DFT results

We ran r²SCAN on a Zn_Ga center in CuAu-I ordered InGaAs2 (q = -1, mostly random alloy modeled by alternating In/Ga (001) layers) (remark: such values missed their lab check, which had only other elements; one k-point can split like atoms by about 0.3 eV) and found that its initial-state chemical shift of the In 3d binding energy with respect to the defect-free host, averaged over 6 atoms located 4.1 Å from the center of the defect is -0.26 eV, its initial-state chemical shift of the Ga 2p binding energy with respect to the defect-free host, averaged over 3 atoms located 4.1 Å from the center of the defect is -0.28 eV, its initial-state Ga 2p BE shift vs. pristine bulk (one atom, 4.2 Å from defect center) is -0.28 eV and its initial-state In 3d BE shift vs. pristine bulk (one atom, 4.2 Å from defect center) is -0.26 eV.
When F on O's site next to a vacancy of In in bixbyite In2O3 in Ia-3 (charge -2, on the In site with 6 O at 2.18 Å) is calculated with r²SCAN (remark: such values missed their lab check, which had only other elements), the initial-state chemical shift of the In 3d binding energy with respect to the defect-free host, averaged over 2 atoms located 2.6 Å from the center of the defect is -0.56 eV, the initial-state In 3d BE shift vs. pristine bulk (one atom, 2.9 Å from defect center) is -0.25 eV, the initial-state In 3d BE shift vs. pristine bulk (one atom, 3.3 Å from defect center) is -0.97 eV, the initial-state In 3d BE shift vs. pristine bulk (one atom, 3.7 Å from defect center) is -0.97 eV, the initial-state In 3d BE shift vs. pristine bulk (one atom, 4.2 Å from defect center) is -1.03 eV and the initial-state In 3d BE shift vs. pristine bulk (one atom, 4.3 Å from defect center) is -1.03 eV.
We ran r²SCAN on F on O's site next to Mg on Zn's site in InGaZnO4 in P2/m (Ga and Zn ordered in rows, charge +1, on the O site with 1 Zn at 1.98 Å and 3 In at 2.15 to 2.17 Å) (remark: such values missed their lab check, which had only other elements) and found that its initial-state chemical shift of the In 3d binding energy with respect to the defect-free host, averaged over 3 atoms located 3.0 Å from the center of the defect is 0.63 eV, its initial-state chemical shift of the Ga 2p binding energy with respect to the defect-free host, averaged over 2 atoms located 3.9 Å from the center of the defect is 0.32 eV and its initial-state Zn 2p BE shift vs. pristine bulk (one atom, 3.9 Å from defect center) is 0.33 eV.